According to DFT-r2SCAN, the Ca-Ir-Ga compound Ca2Ir3Ga5 in Ibam has a DOS at the Fermi level of 0.49 per eV per atom.
At the DFT-r2SCAN level, the palladium platinum antimonide Pd3Pt4Sb in I4/mmm shows a real permittivity ε′ at 633 nm of -11 and an Im(ε) at 633 nm of 23.
At the r2SCAN shifted to the HSE06 gap level, SrZnC2N4 in Cmcm shows a long-wavelength refractive index of 1.86, a high-frequency dielectric constant of 3.47, an index of refraction n for 589 nm light of 1.90, an optical birefringence (λ → ∞) of 0.594, a birefringence at a wavelength of 589 nm of 0.642 and a V-number of 33.
At the DFT-r2SCAN level, LaMgAuZn2 in Imm2 shows a C11 of 84.4 GPa, a C12 of 66.8 GPa, a C13 of 58.7 GPa, a C22 of 80.2 GPa, a C23 of 60.4 GPa and a C33 of 99.5 GPa.
At the DFT-r2SCAN level, the lithium silver technetium fluoride Li2AgTcF8 in Cmmm shows a nearest-neighbour bond length d(Tc–F) of 1.93 Å, a nearest-neighbour bond length d(Li–F) of 2.00 Å and a nearest-neighbour bond length d(Ag–F) of 2.03 Å.
At the DFT-r2SCAN level, the La-Pd-Ga compound La2Pd2Ga in P4/mbm shows a magnitude of the Pd quadrupole coupling constant of 200 MHz, a Pd NQR frequency ν_NQR (highest line) of 56.5 MHz, a principal component of the electric field gradient at the gallium site of 2.78 ×10²¹ V/m², an asymmetry parameter of the electric field gradient at Ga of 0.00, a magnitude of the Ga quadrupole coupling constant of 11.5 MHz and a Ga NQR frequency ν_NQR (highest line) of 5.74 MHz.
At the DFT-r2SCAN level, the sodium lithium zinc fluoride NaLi4Zn3F12 in Im-3 shows a zinc site moment of 0.11 Bohr magnetons and a fluorine site moment of 0.06 Bohr magnetons.
At the r2SCAN + SOC level, cesium sulfide in P63/mmc shows a valence-band spin-splitting energy of 0.00 meV, a linear-in-k valence-band spin-splitting parameter of 0.00 eV Å, a conduction-band spin splitting Δ_c of 0.00 meV and a SOC-induced spin-splitting parameter α (conduction band) of 0.00 eV Å.
According to r2SCAN+rVV10, LaSbTe in Pnma has a formation energy per atom of -1.5 eV/atom.
According to DFT-r2SCAN, the Mg-Pd-Sn compound Mg4Pd2Sn3 in C2/m has a ρλ figure of merit along the worst transport axis of 16.5 ×10⁻¹⁶ Ω m².
According to DFT-r2SCAN, the La-Pt-Ga compound La2PtGa7 in P4mm has a bulk modulus K of 85 GPa.
According to DFT-r2SCAN, ordered Ta0.2Nb0.8Mn in P4/mmm has a real permittivity ε′ at 633 nm of 21 and an Im(ε) at 633 nm of 45.